{"compound": "hydrogen abstraction from NH3* by hfac* yielding NH2* and Hhfac* on the (100) face of rhodium", "system": "Hhfac: hexafluoroacetylacetone (enol), hfac: hexafluoroacetylacetonate", "method": "optB88-vdW//rev-vdW-DF2", "remark": "not checked against measurements", "reaction energy E_rxn, non-interacting separate adsorbates [eV]": -0.14}